Simulation summary

Task: estimate the HSE06 on r²SCAN geometries result for a Zn atom (bonded to 4 O; 3.83 Å from the defect) at an O vacancy holding one H (charge +1; as H on metal; the missing O was bonded to 1 In and 2 Zn; nearest metals Zn at 2.0 Å, In at 2.1 Å, Zn at 2.3 Å, Ga at 2.8 Å and Ga at 3.0 Å) in amorphous-phase InGaZnO4 (remark: such values missed their lab check; a learned potential made the glass).
Answer: electric quadrupole interaction constant C_Q(⁶⁷Zn) 23.7 MHz

Q: What does PBEsol on HSE06 geometries give for As substituting for Si next to F substituting for O in low quartz (SiO2) (charge +1, spin 1/2, about C1 symmetry, nucleus: O with 1 Si at 1.66 Å and 1 As at 1.72 Å, 1.72 Å from the atom with the most spin) (remark: this charge is never the stable one)?
A: The ¹⁷O hyperfine coupling (Axx + Ayy + Azz)/3 is -21.6 MHz, the ¹⁷O axial hyperfine parameter b with A∥ = a + 2b is -24.3 MHz, the ¹⁷O quadrupolar coupling constant CQ is -7.05 MHz and the spin density integrated over the atom's Voronoi cell is 0.137 electrons.